Calculated properties

* SrY4Se5 in C2/m: HSE06 density of states within about 0.2 eV of the Fermi energy 0.337 states/eV per atom
* Rh3Ga2Al2(0001) surface in R-3m, no. 166, 20.2 Å thick film: LDA density of states within about 0.2 eV of the Fermi energy 0.487 states/eV per atom
* Co3CuAl4 in P4/mmm, no. 123: PBEsol density of states within about 0.2 eV of the Fermi energy 0.378 states/eV per atom, G_VRH 105.2 GPa, E_VRH 262.7 GPa, elastic stiffness constant C11 287.5 GPa, elastic stiffness constant C12 120.1 GPa, elastic stiffness constant C13 129.0 GPa
* Sc3AsS2 in P-3m1, (10-10) surface, 6.4 Å film: LDA density of states within about 0.2 eV of the Fermi energy 0.620 states/eV per atom
* MgVN2(11-20) surface in R-3m, no. 166, 7.2 Å thick film: LDA density of states within about 0.2 eV of the Fermi energy 0.404 states/eV per atom, near-EF spin polarization 26.76 %, largest atomic spin magnetic moment 0.322 Bohr magnetons
* CoSn in P6_3/mmc, no. 194: r2SCAN density of states within about 0.2 eV of the Fermi energy 0.862 states/eV per atom, mean carrier speed at the Fermi energy 3.404 10⁵ m/s
* NbV5W4 in P4/mmm, no. 123: HSE06 density of states within about 0.2 eV of the Fermi energy 0.830 states/eV per atom
* CuZn3Ga(010) surface in Cmcm, no. 63, 11.5 Å thick film: PBEsol (remark: doubtful) density of states within about 0.2 eV of the Fermi energy 0.331 states/eV per atom
* TiRh, film with its surfaces parallel to the (001) planes, ≈8 Å thick, Rh → Au substitution at the outermost Rh sites: r2SCAN density of states within about 0.2 eV of the Fermi energy 0.708 states/eV per atom, near-EF spin polarization -4.02 %, largest atomic spin magnetic moment 0.628 Bohr magnetons
* Rh3Cu in P-6m2, no. 187: HSE12 density of states within about 0.2 eV of the Fermi energy 0.701 states/eV per atom, mean carrier speed at the Fermi energy 5.544 10⁵ m/s
* In4GaTe4Se in Imm2: BEEF-vdW density of states within about 0.2 eV of the Fermi energy 0.472 states/eV per atom
* NbMo2(10-10) surface in P-3m1, no. 164, 11.6 Å thick film: LDA density of states within about 0.2 eV of the Fermi energy 0.778 states/eV per atom
* Mg4Ag3Sn in R-3m, (11-20) surface, 7.1 Å film: HSEsol density of states within about 0.2 eV of the Fermi energy 0.249 states/eV per atom
* Ca2Pt2In in C2/c: r2SCAN density of states within about 0.2 eV of the Fermi energy 0.345 states/eV per atom
* TiVS3 in P2_1/m, no. 11: HSE06 density of states within about 0.2 eV of the Fermi energy 0.327 states/eV per atom
* HfMoSi in P-62m: TASK density of states within about 0.2 eV of the Fermi energy 0.919 states/eV per atom
* WIr3, film with its surfaces parallel to the (100) planes, ~9 Å thick ({0001} of the parent hexagonal lattice): HISS density of states within about 0.2 eV of the Fermi energy 0.436 states/eV per atom
* Ti5CrN6(010) surface in C2/m, no. 12, 13.3 Å thick film: PBEsol (remark: not the ground state) density of states within about 0.2 eV of the Fermi energy 0.519 states/eV per atom, near-EF spin polarization 16.94 %, largest atomic spin magnetic moment 1.819 Bohr magnetons
* TaNbC in P3m1, (11-20) surface, 4.7 Å film: MS-B86bl density of states within about 0.2 eV of the Fermi energy 0.799 states/eV per atom
* Mn2AuC in R-3m, (11-20) surface, 8.6 Å film: r2SCAN density of states within about 0.2 eV of the Fermi energy 0.476 states/eV per atom, near-EF spin polarization -19.11 %, largest atomic spin magnetic moment 3.403 Bohr magnetons
* Cr(311) surface in Im-3m, no. 229, 6.4 Å thick film: PBEsol density of states within about 0.2 eV of the Fermi energy 1.133 states/eV per atom
* Ni2Sn3(0001) surface in P6_3/mmc, no. 194, 18.5 Å thick film: LDA density of states within about 0.2 eV of the Fermi energy 0.469 states/eV per atom
* Sc6RhAs2(10-10) surface in P-62m, no. 189, 12.7 Å thick film: r²SCAN+SOC density of states within about 0.2 eV of the Fermi energy 1.018 states/eV per atom
* Ge9C in R3m, no. 160: LDA density of states within about 0.2 eV of the Fermi energy 0.068 states/eV per atom
* Co3Zn in P4/mmm: HSE06 (remark: doubtful: the cells may be in different spin or electronic states, so their differences needn't come from the stated change) density of states within about 0.2 eV of the Fermi energy 0.331 states/eV per atom, near-EF spin polarization -41.14 %, largest atomic spin magnetic moment 2.020 Bohr magnetons
* Pt3Au(110) surface in Pmmm, no. 47, 6.9 Å thick film: HSE06 (remark: doubtful) density of states within about 0.2 eV of the Fermi energy 0.740 states/eV per atom
* Nb4Ru5Co(010) surface in C2/m, no. 12, 8.4 Å thick film: r2SCAN density of states within about 0.2 eV of the Fermi energy 0.942 states/eV per atom
* Ti8Ir2Ga(001) surface in C2/m, no. 12, 11.9 Å thick film: HISS density of states within about 0.2 eV of the Fermi energy 0.517 states/eV per atom
* Sr2Ga2Ge(010) surface in C2/m, no. 12, 8.4 Å thick film: vdW-DF-cx density of states within about 0.2 eV of the Fermi energy 0.652 states/eV per atom
* NiPS in Pca21, (100) surface, 10.9 Å film: BEEF-vdW density of states within about 0.2 eV of the Fermi energy 0.478 states/eV per atom
* Ca2Ni2Zn(100) surface in Immm, no. 71, 4.1 Å thick film: PBEsol density of states within about 0.2 eV of the Fermi energy 0.574 states/eV per atom
* Mg3La2Zn3(11-20) surface in R3m, no. 160, 12.5 Å thick film: WC density of states within about 0.2 eV of the Fermi energy 0.624 states/eV per atom